Computed values

reorganized amorphous HfO2 surface with fluorine after HF adsorption to a coverage of 6.7 nm⁻², 1.20 nm² slab cell / r²SCAN+rVV10 (remark: a rebuilt layer, which a real surface needn't reach; from a provisional projection; one patch of a glass that a learned potential made) / mean ICOHP of the intact back bonds to Hf before the modification (lifted surface O bonded to 2 H of the added atoms) -7.12 eV / mean ICOHP of the intact back bonds to Hf after the modification (lifted surface O bonded to 2 H of the added atoms) -3.94 eV